Simulation summary

At the GGA-PBEsol level, CsRb2InBr2Cl2 (P2/m) (remark: doubtful: the cell and its end members may not have kept one structure) shows an enthalpy of mixing ΔH_mix from the P2/m end members CsRb2InBr4 and CsRb2InCl4 of 14.61 meV per atom.